FeRuBi2O6 (R3); LDA; volume: 11.7 Å³/atom
PbSbO3 (Fm-3m); r²SCAN (remark: doubtful: the gap is so narrow that the bands may be inverted); hole mass (harmonic mean over directions): 0.532 m_e
InScYN3 (Imm2); SevenNet-0 (machine-learned potential); volume: 13.2 Å³/atom
Zr2SrBaO6 (Amm2), shear strain of +4.5% between the [010] and [001] directions; PBEsol; mean electron mass: 0.65 m_e
NbGaTe2 (P-3m1); PET-OMAD-S (machine-learned potential); lowest optical phonon at the zone centre (negative if imaginary): 56.74 cm⁻¹
Sn4Ge2HfSiO16 (Fmmm), +3.6% shear strain between [001] and [010]; PBE; mean electron mass: 0.22 m_e
NbW3S8 (P-6m2), +2% uniaxial strain along [0001]; PBEsol; density of states within about 0.4 eV of the Fermi level: 0.188 states/eV per atom
niobium carbide (P6_3/mmc); LDA; density of states within about 0.2 eV of the Fermi level: 0.486 states/eV per atom; mean Fermi velocity: 4.264 10⁵ m/s
HgBe3O4 (I-42m); r²SCAN (remark: doubtful); hole mass (harmonic mean over directions): 1.971 m_e
hexagonal VBaSe3, biaxially strained by +2% in the (0001) plane, cell otherwise fixed; PBE (remark: doubtful: the k-mesh, or the interpolation on it, may be too coarse); largest spin moment on one atom: 1.014 μB
Mn9Pd2Pb (Imm2); PBE; net moment: 0.00 μB/atom
NiAs-type vanadium monosulfide (P6_3/mmc); PBE; lattice constant a: 3.169 Å; lattice constant c: 6.120 Å; density: 5.179 g/cm³; mean distance to the nearest neighbour: 2.385 Å; vs measured: a = 3.35, c = 5.796 Å (B8), density 4.89 g/cm³ (hexagonal, theoretical density)